Calculated properties

r²SCAN+rVV10//rev-vdW-DF2 gives CH3C(CH2)OH* → CH3C(CH)OH* + H* on Ir(100) (remark: the same calculation in rev-vdW-DF2 missed its lab check) an activation barrier from the adsorbed reactant of 0.27 eV and an energy of the transition state relative to the gas-phase reactant of -1.88 eV.